Simulation summary

r2SCAN gives the point defect Neᵢ in Cu₄Si (space group I4/m) a volume that one added Ne atom takes up of 26.4 Å³ and a change of the cell's net moment with one Ne atom added of 0.00 μB.
r2SCAN+rVV10 gives the (017) GaPbSb₃Zn surface (space group Imm2) a surface energy of 0.54 J/m2.
r2SCAN gives the (0001) C₂Ta₃ surface (space group R3̄m) a work function of 4.89 eV.
HSE06 gives Cu₂O₄Zn (space group I4₁/amd) a theoretical band gap of 2.38 eV.